Computed values

Task: estimate the r²SCAN and r²SCAN+rVV10 result for monoclinic Li₂In₂GeSe₆ (Cc).
Answer: ε(0) 10

Task: estimate the r²SCAN+U and HSE06 result for orthorhombic NdFeO₃ (Pnma).
Answer: ε(0) 24

Task: estimate the r2SCAN meta-GGA result for M'-type TbTaO₄.
Answer: ε(0) 15

Q: What does r²SCAN and r²SCAN+rVV10 give for tetragonal Cu₂CrS₄ (I-42m)?
A: The ε(0) is 10.

Q: What does r²SCAN and r²SCAN+rVV10 give for trigonal Sr₂Bi₂Te₅ (P-3m1)?
A: The ε(0) is 32.

Q: What does r2SCAN meta-GGA give for monoclinic Cu₂TiSe₃ (C2/m)?
A: The ε(0) is 22.

Q: What does r²SCAN and HSE06 give for tetragonal PtVO₄ (I4₁md)?
A: The ε(0) is 26.

Q: What does r2SCAN meta-GGA give for orthorhombic Mg₂GaO₂(BO₃) (Pbam)?
A: The ε(0) is 9.

Task: estimate the r²SCAN and r²SCAN+rVV10 result for tetragonal Cd₄BeSe₅ (I-4).
Answer: ε(0) 10

Task: estimate the r²SCAN and r²SCAN+rVV10 result for LaCuTeSe (P21/c).
Answer: ε(0) 21

Q: What does r²SCAN+U and HSE06 give for rhombohedral MgFe₂PdO₆ (R3)?
A: The ε(0) is 16.

Task: estimate the r2SCAN meta-GGA result for Li4WO5 (P-1).
Answer: ε(0) 19

Q: What does r²SCAN and r²SCAN+rVV10 give for Tl3PbCl5 (P41)?
A: The ε(0) is 29.

Task: estimate the r2SCAN meta-GGA result for tetragonal Cu₂AlBSe₄ (I-4).
Answer: ε(0) 9

Task: estimate the r²SCAN and r²SCAN+rVV10 result for orthorhombic Cs₂Pt₃S₄ (Fmmm).
Answer: ε(0) 8

Q: What does r2SCAN meta-GGA give for monoclinic BaZr₂F₁₀ (C2/c)?
A: The ε(0) is 8.